Computed values

Compound	Space group	System	Theory	Result
tantalum disulfide (TaS₂)	-	atomically thin sheet	LDA	density of states within about 0.2 eV of the Fermi level 0.490 states/eV per atom
SnCd2SeTe2	P3m1	-	r²SCAN+rVV10	density of states within about 0.2 eV of the Fermi level 0.115 states/eV per atom
AlNiCo	#216	keeping the CoCuAl lattice	PBEsol	density of states within about 0.2 eV of the Fermi level 1.688 states/eV per atom; mean Fermi velocity 1.646 10⁵ m/s; spin polarisation near the Fermi level -72.33 %; largest spin moment on one atom 1.358 μB
PbPt₆Si₂	#174	keeping the Pt₆GeSi₂ lattice	SCAN	density of states within about 0.2 eV of the Fermi level 0.163 states/eV per atom